[DFT (PBEsol)] PtBa₄P, (001) film, roughly 10 angstroms thick, using the ordered phase's crystallographic axes, outermost platinum atoms replaced by palladium: E_vac − EF = 2.37 eV
[DFT (r2SCAN)] Au₃BaSi in I4mm, tetragonal, V_Au (q = 0) (9-fold site), 25-atom supercell, elemental reference states: defect formation energy = 0.74 eV
[SCAN+rVV10] (10-10)-oriented In₃PdRh₂Y₃ surface in P-62m, hexagonal, film thickness 12.9 Å: E_vac − EF = 3.48 eV
[hybrid DFT (HSE06)] ordered YIn₁.₅Al₁.₅N₄ in P-4, tetragonal: calculated width of the largest electronic gap close to EF = 2.243 eV, calculated HOMO-LUMO gap = 2.243 eV
[DFT-LDA] Pt₃Fe₂ in Fdd2, orthorhombic: magnetic moment = 1.43 μ_B/atom
[DFT (r2SCAN)] (110)-oriented In₃Te surface in P4/mmm, tetragonal, film thickness 13.9 Å: surface energy σ = 0.29 J/m2
[DFT (PBEsol)] (001)-oriented ZnRh₂ surface in I4/mmm, tetragonal, film thickness 5.5 Å: surface energy σ = 3.00 J/m2
[LDA (VWN)] (10-10)-oriented TiPo surface in P6₃/mmc, hexagonal, film thickness 12.9 Å (remark: doubtful: it includes the strain energy of another functional's geometry): surface energy σ = 0.56 J/m2
[DFT (r2SCAN)] chalcopyrite CuTlS2 in I-42d, neutral S vacancy, 32-atom cell: largest host-atom relaxation distance = 0.567 Å
[DFT (r2SCAN)] B2 Mo₀.₅W₀.₅, Pb_Mo, with 25% lead: near-Fermi-level density of states (DOS, window half-width ≈ 0.4 eV) = 0.822 states/eV per atom
[DFT (r2SCAN)] SrBiAs in Cmcm, neutral Sr vacancy, 30-atom cell, from the pure elements: defect formation energy = 3.68 eV
[DFT (r2SCAN)] AuTi₃C in Cmcm, orthorhombic, Si_C, substituted fraction x = 1/6: substitutional energy = 2.99 eV
[hybrid DFT (HSE06)] Sc5Ga3 in C2/m, Hf substituting for Sc (site 3 of 4), 1 in 20: substitutional energy = 0.29 eV
[DFT (r2SCAN)] GaZn₂Sc in P4/mmm, tetragonal, Sc_Zn (q = 0), cell size N_atoms = 32: average outward breathing displacement of the defect's nearest neighbours = 0.073 Å, largest host-atom relaxation distance = 0.110 Å
[MACE-MPA-0 (machine-learned potential)] RuO3 in P6322, Cl substituting for O, 1 in 18: substitutional energy = 0.31 eV
[rev-vdW-DF2] W₄BaO₁₂ in Im-3m, cubic, Sn_W, substituted fraction x = 1/8 (remark: doubtful: it includes the strain energy of another functional's geometry): substitutional energy = 2.77 eV
[HISS] (110)-oriented MnMgF₄ surface in C2/c, monoclinic, film thickness 9.2 Å: electron affinity (EA) = 1.74 eV
[PET-MAD-S 1.6 (machine-learned potential)] GaAl₂La₃Ca₆N₃ in C2/m, monoclinic: isotropic shear modulus μ (Hill approximation) = 38.74 GPa, Young's modulus (Voigt–Reuss–Hill average) = 95.16 GPa, highest Γ-point phonon frequency of the simulation cell = 382.4 cm-1, energy relative to the composition-weighted average of Ca₂LaAlN and Ca₂LaGaN in their P4/mmm forms = 0.489 meV/atom, ν_VRH = 0.228, isotropic aggregate VP = 5.403 km/s
[hybrid DFT (HSE06)] (100)-oriented ZnRuBaP surface in P4/nmm, tetragonal, film thickness 4.0 Å: near-Fermi-level density of states (DOS, window half-width ≈ 0.2 eV) = 0.752 states/eV per atom
[rev-vdW-DF2] (110)-oriented Cu₂YMg surface in Fm-3m, cubic, film thickness 11.6 Å: near-Fermi-level density of states (DOS, window half-width ≈ 0.2 eV) = 0.806 states/eV per atom
[DFT (r2SCAN)] AlCu₂Ni in P4/mmm, tetragonal, Zn_Al, with 25% zinc: a-axis length = 3.541 Å, c = 3.697 Å, average bond length at the dopant site (12 nearest neighbors) = 2.545 Å, volume change per atom = -0.312 %
[DFT (r2SCAN)] In₃Pd₄Mg₂ in P-3m1, trigonal, V_In (q = 0) (14-fold site), cell size N_atoms = 36: near-Fermi-level density of states (DOS, window half-width ≈ 0.4 eV) = 0.352 states/eV per atom
[DFT (PBEsol)] In₃Pd₂PtY₃ in P-62m, hexagonal: bulk elastic modulus = 97 GPa
[r2SCAN+SOC] Ge₅Si in R32, rhombohedral, P_Si, substituted fraction x = 1/8 (remark: doubtful: it includes the strain energy of another functional's geometry): substitutional energy = 0.56 eV